Calculated properties

[SevenNet-0 (machine-learned potential)] BaSrCuO3 (space group Imm2): softest optical mode frequency at q = 0 (negative if unstable) = 88.99 1/cm
[PBE+D3] (010)-oriented ordered In0.25Ga0.75As0.75Sb0.25 surface (space group Cm), slab thickness = 10.4 Å: electron affinity χ = 4.13 eV
[HSE03] WMo2Si6 (space group C222), neutral W vacancy (VW), 36-atom host supercell: theoretical energy separation between the highest filled and lowest empty states = 0.000 eV
[DFT (PBEsol)] TiZr2NbO8 (space group Pmmm) (remark: doubtful): cell length b = 6.730 Å